Task: estimate the RPBE on rescaled r2SCAN geometries result for a free-standing [110] NW (diameter 0.49 nm) of tetragonal CuAl2 (I4/mcm, tetragonal) (11 atoms/cell, cell formula Al7Cu4) (remark: this method missed its lab check on elements' work functions; partly reconstructed from the ideal cut).
Answer: workfunction ϕ 4.07 eV

Q: What does rev-vdW-DF2//r2SCAN+rVV10 give for initially bare Pt(111), after adsorbing 5.0 H per nm² (0.80 nm² cell) (remark: r2SCAN+rVV10 missed its lab check on level shifts; r2SCAN+rVV10's magnetism here may be an artefact)?
A: The electronic work function is 5.72 eV and the Φ(modified) − Φ(unmodified) is -0.21 eV.

Q: What does r2SCAN+rVV10 give for epitaxial Mo strained to the in-plane lattice of Re(0001) (2 ML coverage)?
A: The electronic work function (EWF) is 5.04 eV, the shortest bond from the contact layer to a substrate Re atom is 2.78 angstrom, the net Bader charge per atom of the first layer is 0.22 e, the layer-resolved Hirshfeld spin moment per atom of the top layer, absolute value is 0.00 μB and the top-layer d-band center, εd − EF is -0.02 eV.

Task: estimate the r2SCAN+rVV10 result for the Ru(0001) surface carrying 4.0 adsorbed sulfur atoms per nm², with no termination before adsorption (surface unit cell of 0.76 nm²) (remark: this method missed its lab check on level shifts).
Answer: electronic work function 5.17 eV and Φ(modified) − Φ(unmodified) 0.09 eV

Q: What does r²SCAN give for a free-standing [100] NW (diameter 0.59 nm) of cubic RhSi (P2_13, cubic) (10 atoms/cell, cell formula Rh5Si5) (remark: this method missed its lab check on elements' work functions; partly reconstructed from the ideal cut)?
A: The workfunction ϕ is 4.75 eV.

Task: estimate the rev-vdW-DF2 result for an adlayer of atomic N on Hf/N-terminated HfN(100) (1.03 nm² cell) (remark: the surface itself rearranges; the program warned about an electronic state).
Answer: Φ at 3.9 adsorbates per nm² 5.03 eV, mean Bader charge per adsorbate at 3.9 per nm² -1.28 e, Φ at 10.7 adsorbates per nm² 5.31 eV, mean Bader charge per adsorbate at 10.7 per nm² -1.16 e, Φ at 11.7 adsorbates per nm² 5.33 eV and mean Bader charge per adsorbate at 11.7 per nm² -1.12 e

Task: estimate the PBEsol on rescaled r2SCAN geometries result for a free-standing 1.23 nm thick (111) film of CoSi2 (Fm-3m) (12 atomic layers, both faces Si-terminated and cut 0.77 Å above the next Co layer, with 8.2 F atoms/nm² adsorbed in an ordered layer on the top face) (remark: this method missed its lab check on elements' work functions).
Answer: (Φ_top + Φ_bottom)/2 5.93 eV

Q: What does r2SCAN+rVV10 give for one Bi atom on free-standing graphene with a six-atom hole (one ring) whose 6 rim atoms each carry one H (where it lands, in a periodic sheet of 72 atoms)?
A: The φ on the metal-atom side is 4.19 eV.

Q: What does rev-vdW-DF2 give for an acetylacetonate (acac) adlayer on Al/Sc-terminated Al3Sc(111) (1.16 nm² cell, acac: acetylacetonate) (remark: the surface itself rearranges; at best metastable in rev-vdW-DF2; a forced packing, past saturation)?
A: The Φ at 4.3 adsorbates per nm² is 2.54 eV and the mean Bader charge per adsorbate at 4.3 per nm² is -1.69 e.

Q: What does RPBE on rescaled r2SCAN geometries give for a free-standing 1.75 nm thick (100) film of CoSi (P213) (32 atomic layers, both faces Co/Si-terminated and cut 0.87 Å above the next Co/Si layer) (remark: this method missed its lab check on elements' work functions)?
A: The workfunction ϕ is 4.43 eV.

Task: estimate the r2SCAN+rVV10 result for one Ga atom on free-standing graphene with a divacancy whose 4 rim atoms are each terminated by one H (initial adsorption site, periodic layer of 74 atoms per supercell).
Answer: φ on the metal-atom side 3.96 eV

Q: What does rev-vdW-DF2//r2SCAN+rVV10 give for initially bare TiN(100), after adsorbing 11.2 H per nm² (0.71 nm² cell) (remark: a rebuilt layer, which a real surface needn't reach)?
A: The electronic work function is 2.88 eV and the Φ(modified) − Φ(unmodified) is -0.31 eV.

Q: What does rev-vdW-DF2 give for an adlayer of atomic P on Si-terminated Mo3Si(110) (1.35 nm² cell)?
A: The Φ at 0.7 adsorbates per nm² is 4.84 eV, the mean Bader charge per adsorbate at 0.7 per nm² is -0.66 e, the Φ at 3.0 adsorbates per nm² is 5.17 eV, the mean Bader charge per adsorbate at 3.0 per nm² is -0.62 e, the Φ at 5.9 adsorbates per nm² is 5.10 eV and the mean Bader charge per adsorbate at 5.9 per nm² is -0.61 e.

Task: estimate the rev-vdW-DF2 result for an adlayer of PF3 on Al-terminated RuAl(100) (1.07 nm² cell).
Answer: Φ at 0.9 adsorbates per nm² 4.40 eV, mean Bader charge per adsorbate at 0.9 per nm² -1.85 e, Φ at 1.9 adsorbates per nm² 5.10 eV, mean Bader charge per adsorbate at 1.9 per nm² -1.80 e, Φ at 2.8 adsorbates per nm² 5.66 eV and mean Bader charge per adsorbate at 2.8 per nm² -1.74 e

Q: What does rev-vdW-DF2 give for C2H5 adsorbed on Mo(110) (1.12 nm² surface supercell)?
A: The Φ at 3.6 adsorbates per nm² is 3.19 eV, the mean Bader charge per adsorbate at 3.6 per nm² is -0.55 e, the Φ at 4.5 adsorbates per nm² is 3.10 eV, the mean Bader charge per adsorbate at 4.5 per nm² is -0.55 e, the Φ at 5.3 adsorbates per nm² is 3.13 eV and the mean Bader charge per adsorbate at 5.3 per nm² is -0.54 e.

Q: What does PBEsol on rescaled r2SCAN geometries give for an unsupported 0.56-nm-thick nanosheet with (10-10) faces, made of hexagonal Pd2Si (P-62m, hexagonal) (7-atomic-layer slab, Pd-terminated on both sides, unrelaxed spacing of 0.34 Å to the subsurface Si layer) (remark: this method missed its lab check on elements' work functions)?
A: The workfunction ϕ is 4.80 eV.

Task: estimate the r2SCAN+rVV10 result for pseudomorphic Zn on Nb(110) (1 monolayer).
Answer: electronic work function (EWF) 4.49 eV, shortest bond from the contact layer to a substrate Nb atom 2.71 angstrom, net Bader charge per atom of the first layer -0.23 e and layer-resolved Hirshfeld spin moment per atom of the top layer, absolute value 0.00 μB

Task: estimate the PBEsol on rescaled r2SCAN geometries result for a free-standing 0.58 nm diameter [2-1-10] nanowire of MoP (P-6m2) (6 atoms per repeat, as Mo3P3) (remark: this method missed its lab check on elements' work functions).
Answer: workfunction ϕ 4.30 eV

Task: estimate the RPBE on rescaled r2SCAN geometries result for an unsupported 0.62-nm-thick nanosheet with (111) faces, made of cubic Cu (Fm-3m, cubic) (3 atomic layers thick, top surface covered by an ordered hydrogen overlayer at 9 atoms nm⁻²) (remark: this method missed its lab check on elements' work functions).
Answer: (Φ_top + Φ_bottom)/2 4.61 eV

Q: What does r²SCAN give for an unsupported 1.82-nm-thick nanosheet with (110) faces, made of tetragonal WSi2 (I4/mmm, tetragonal) (8-layer slab) (remark: this method missed its lab check on elements' work functions)?
A: The workfunction ϕ is 4.19 eV.

Q: What does rev-vdW-DF2 give for an adlayer of Cp on Si-terminated TiSi(210) (axes b < c < a) (0.97 nm² surface supercell) (remark: the surface itself rearranges)?
A: The Φ at 2.1 adsorbates per nm² is 4.04 eV, the mean Bader charge per adsorbate at 2.1 per nm² is -0.49 e, the Φ at 3.1 adsorbates per nm² is 3.95 eV, the mean Bader charge per adsorbate at 3.1 per nm² is -0.52 e, the Φ at 4.1 adsorbates per nm² is 4.46 eV and the mean Bader charge per adsorbate at 4.1 per nm² is -0.51 e.

Task: estimate the r²SCAN result for a free-standing 1.7 nm thick (001) film of TiSi2 (Fddd) (with a the shortest axis and c the longest, 8 atomic layers, with 5.1 N atoms/nm² adsorbed in an ordered layer on the top face) (remark: this method missed its lab check on elements' work functions; magnetic here, unlike the bulk, perhaps spuriously).
Answer: (Φ_top + Φ_bottom)/2 3.99 eV

Task: estimate the rev-vdW-DF2 result for NH2 adsorbed on Rh(111) (1.01 nm² surface supercell) (remark: the surface itself rearranges; at best metastable in rev-vdW-DF2; a forced packing, past saturation; lies above a mixture of thinner and denser layers in rev-vdW-DF2).
Answer: Φ at 13.9 adsorbates per nm² 2.99 eV and mean Bader charge per adsorbate at 13.9 per nm² -0.30 e

Q: What does r²SCAN give for a free-standing [110] NW (diameter 0.61 nm) of tetragonal NbAs (I4_1md, tetragonal) (8 atoms/cell, cell formula Nb4As4) (remark: this method missed its lab check on elements' work functions; partly reconstructed from the ideal cut)?
A: The workfunction ϕ is 4.36 eV.